Calculations on C on Te's site in BiSbTe3 in P2/m (an ordered alloy, on the 1a site with 4 Sb + 2 Bi neighbours at a mean 3.21 Å) with HSE06 yield a minimum C–Sb interatomic distance in charge state -2 of 2.21 angstrom and a displacement of C from the lattice site in charge state -2 of 0.82 angstrom.